Computed values

compound	space group	theory	static refractive index n(0)	high-frequency dielectric constant ε∞	refractive index at 589 nm	zero-frequency electronic birefringence Δn(0)	optical anisotropy Δn (589 nm)	Vd
Na3O(OH)	Ima2, No. 46	r2SCAN shifted to the HSE06 gap	1.58	2.49	1.65	0.036	0.040	7.9